monoclinic TiSi₂O₆ [C2], (001)-plane biaxial strain: -1.6% / rigid-ion Morse (force field) / energy relative to the unstrained cell: 1.587 meV/atom / mean in-plane stress, positive in tension: -1.141 GPa